First-principles data

1. gaseous Ga(NEt2)3, name: tris(diethylamido)gallium: PBE0-D3(BJ)//ωB97X-D3(BJ) (remark: not checked against measurements) adiabatic ionization energy 6.75 eV, adiabatic electron affinity EA_ad 0.07 eV, VDE of the anion 1.11 eV